Compound & Symmetry & Case & Theory & Remark & Result \\
\hline
LiAlTiSe₄ & No. 82 & - & optB88-vdW & - & atomic volume 26.0 Å^3/atom \\
AsCl₃ & No. 148 & at 1.5 GPa & r²SCAN-L & - & calculated smallest direct gap 3.895 eV \\
Rb₄CuAu₃O₈ & No. 8 & at 1.5 GPa & hybrid DFT (HSE06) & - & longest Rb bond length in the first coordination shell 3.046 Å; (V − V0)/V0 -6.286 % \\
RaSr₂Cd₆As₆ & No. 162 & - & DFT (r2SCAN) & - & formation energy -0.76 eV per atom \\
WPtS₄ & No. 164 & - & GFN1-xTB (tight binding) & doubtful: it relaxed to a cell whose proportions differ from the given one's by over 8% & average DOS within approximately ±0.2 eV of the Fermi level 0.273 states/eV per atom \\
ordered NaHgGe₀.₅Sn₀.₅ & No. 187 & - & PBEsol+SOC & - & formation energy -0.17 eV per atom \\
CdH₁₂TeO₉ & No. 146 & at 3 GPa & hybrid DFT (HSE06) & - & unit-cell edge length a 9.098 Å; lattice constant c 8.644 Å; density 3.184 g/cm^3; average nearest-neighbor distance ⟨dNN⟩ 1.161 Å; minimum first-shell coordination distance d_min of Cd 2.270 Å; longest Cd bond length in the first coordination shell 2.302 Å \\
GaB₃N₃P & No. 38 & - & AM05 & - & average DOS within approximately ±0.2 eV of the Fermi level 0.322 states/eV per atom \\
IrGe & No. 62 & - & DFT-PBEsol & - & R(589 nm) 44.78 %; index of refraction n for 589 nm light 3.403; imaginary part of the refractive index at 589 nm 2.295; index of refraction n for 193 nm light 2.334; imaginary part of the refractive index at 193 nm 2.587 \\
ordered Ga₀.₅Al₀.₃₇₅In₀.₁₂₅As₀.₇₅P₀.₂₅ & No. 8 & - & PET-OMAD-S (machine-learned potential) & - & formation energy -0.35 eV per atom \\
ordered CuGa₀.₂Al₀.₈ & No. 123 & - & WC & doubtful & average DOS within approximately ±0.2 eV of the Fermi level 0.241 states/eV per atom \\
ordered PbGe₀.₅Si₀.₅P₂ & No. 82 & - & hybrid DFT (HSE06) & - & calculated E_gap 0.40 eV \\
Cu4Ge2TeSSe4 & Cm & - & hybrid DFT (HSE06) & - & calculated smallest direct gap 0.941 eV \\
B2 RuAl & - & applied [001]–[110] shear of +3% & HISS & - & average DOS within approximately ±0.2 eV of the Fermi level 0.551 states/eV per atom; mean Fermi velocity ⟨vF⟩ 7.149 10⁵ m/s; strain energy 5.254 meV per atom; shear stress τ 4.151 GPa \\
Co₆Sn₅Al & No. 65 & FM ordering & hybrid DFT (HSE06) & doubtful: it relaxed to a cell whose proportions differ from the given one's by over 8% & magnetic moment 0.49 μB/atom \\
SrCuTeO6 & P-31c & +2.4% biaxial strain in the (0001) plane & DFT-PBEsol & - & average DOS within approximately ±0.4 eV of the Fermi level 0.512 states/eV per atom; strain energy 10.11 meV per atom; avg. in-plane stress (+ = tension) 5.095 GPa \\